r2SCAN meta-GGA gives the (0001) surface of Sc2Ag2Zn15 (R-3m) (remark: on the ScZn3 side of (0001), C next to Sc, H to Sc and Zn) a barrier to splitting adsorbed CH4 in r2SCAN of 1.12 eV, a barrier to splitting gaseous CH4 in r2SCAN of 0.983 eV and a transition-state energy for splitting CH4 in r2SCAN of 0.98 eV.
r2SCAN meta-GGA gives ordered Mg₀.₅Zn₀.₅O (#26) a density of 4.28 g/cm³, an energy above competing phases of 51 meV/atom and a cohesive energy of 4.47 eV/atom.
r2SCAN+rVV10 gives In5Sn6 (C2/m) a bulk modulus of 48 GPa.
r2SCAN meta-GGA predicts that C₄₈Cr₄₇W (#189) has a density of 6.73 g/cm³, an energy above competing phases of 93 meV/atom, a cohesive energy of 5.51 eV/atom and a states at Fermi level of 0.29 per eV per atom.
r2SCAN meta-GGA gives a (011) slab of AlNTi₃ (#63) a surface energy of 2.16 J/m2.
the study of adsorption in HSE06 (starting from r2SCAN's structures) gives a (100) slab of Ga₄O₉V₂ (#12) an adsorption energy of H2O by HSE06 of -0.68 eV, an adsorption energy of NH3 by HSE06 of -0.98 eV and an adsorption energy of H2O less that of NH3 by HSE06 of 0.29 eV.
r2SCAN meta-GGA gives Hf₃IrN (#63) a density of 15.10 g/cm³, an energy above competing phases of -8 meV/atom, a cohesive energy of 7.51 eV/atom and a states at Fermi level of 0.38 per eV per atom.
a search for surface states (r2SCAN+rVV10) gives CuTe₂Y (#10) (remark: a narrow gap among heavy atoms, without spin-orbit coupling) a calculated reach of empty surface states into the gap of 0.07 eV, a calculated reach of filled surface states into the gap of 0.03 eV and a calculated part of the gap that surface states fill of 0.10 eV.